Simulation summary

[rev-vdW-DF2] bare Ru(0001), ordered monolayer of the phosphonic acid C8H19O3P (R-PO(OH)2 → RPO3* + H2, R = octyl), 3.97 molecules per nm², 1 per cell (remark: this kind of calculation missed its lab check; such tilts were far too large): tilt of the tails from the surface normal = 44 degrees
[rev-vdW-DF2] clean Mo(110), ordered monolayer of the alkyne C6H10 (R-C≡CH → RCC* + ½ H2, R = butyl), surface density 3.58 molecules per nm², 1 in each cell (remark: this kind of calculation missed its lab check; such tilts were far too large): tilt of the tails from the surface normal = 49 degrees
[rev-vdW-DF2] clean W(110), ordered monolayer of the alcohol C4H10O (R-OH → RO* + ½ H2, R = butyl), surface density 3.54 molecules per nm², 1 in each cell (remark: this kind of calculation missed its lab check; such tilts were far too large): tilt of the tails from the surface normal = 66 degrees
[rev-vdW-DF2] bare Cu(111), ordered monolayer of the sulfonic acid C10H5F17O3S (R-SO3H → RSO3* + ½ H2, R = 1H,1H,2H,2H-perfluorodecyl), 3.04 molecules per nm², 1 per cell (remark: this kind of calculation missed its lab check; such tilts were far too large): tilt of the tails from the surface normal = 42 degrees
[rev-vdW-DF2] bare monoclinic HfO2(001), ordered monolayer of the amine C4H11N (R-NH2 → RNH2*, R = butyl), 3.79 molecules per nm², 1 per cell (remark: this kind of calculation missed its lab check; such tilts were far too large): tilt of the tails from the surface normal = 62 degrees
[rev-vdW-DF2] pristine (001) facet of monoclinic-phase WO3, ordered monolayer of the thiol C8H18S (R-SH → RS* + H*, R = octyl, H* on a surface anion), surface density 1.84 molecules per nm², 1 in each cell (remark: this kind of calculation missed its lab check; such tilts were far too large; protons moved, so the layer isn't quite the equation's product): tilt of the tails from the surface normal = 73 degrees
[rev-vdW-DF2] adsorbate-free α-Al2O3(0001), ordered monolayer of the sulfonic acid C18H38O3S (R-SO3H → RSO3* + H*, R = octadecyl, H* on a surface anion), surface density 5.11 molecules per nm², 1 in each cell (remark: this kind of calculation missed its lab check; such tilts were far too large): tilt of the tails from the surface normal = 26 degrees
[rev-vdW-DF2] clean Cu2O(111) surface, ordered monolayer of the carboxylic acid C11H5F17O2 (R-COOH → RCOO* + H*, R = 1H,1H,2H,2H-perfluorodecyl, H* on a surface anion), surface density 1.61 molecules per nm², 1 in each cell (remark: this kind of calculation missed its lab check; such tilts were far too large; a non-stoichiometric surface may be more stable; protons moved, so the layer isn't quite the equation's product; includes a rearrangement of the surface; the reference surface relaxed to a lower form): tilt of the tails from the surface normal = 70 degrees